Simulation summary

With r2SCAN+rVV10, we obtain for monoclinic SnKAsTe$_{3}$ (space group P2$_{1}$/m, No. 11) an As 4s orbital occupancy per atom of 2.0, a DOS-weighted average of E − E$_{VBM}$ over occupied As 4s states of -10.94 eV, an As 4p orbital occupancy per atom of 2.9, a DOS-weighted average of E − E$_{VBM}$ over occupied As 4p states of -4.63 eV, a Te 5s orbital occupancy per atom of 1.8 and a DOS-weighted average of E − E$_{VBM}$ over occupied Te 5s states of -11.31 eV.